{"formula": "CsPO3", "sg": "Cmce", "xc": "r2SCAN", "volume [Å3/atom]": 19}
{"formula": "BaHgIn2Te4", "sg": "P4/nbm, #125", "xc": "HSE06", "calculated band gap [eV]": 0.5}